compound & system & functional & remark & d_min(As–H) [angstrom] & distance from As to its farthest bonded H neighbor [angstrom] & adsorbate–substrate bond distance d(As–Si) [angstrom] & height above the topmost non-hydrogen atom of the adsorbate-free surface [angstrom] \\
\hline
pristine p(2×2)-reconstructed Si(100) with buckled dimers & As atom (bonded to 3 H, and to Si of the surface) of intact adsorbed AsH3, surface coverage 0.85 nm⁻² & r2SCAN+rVV10 & at best metastable, as a reacted form is lower & 1.50 & 1.51 & 2.42 & 1.6 \\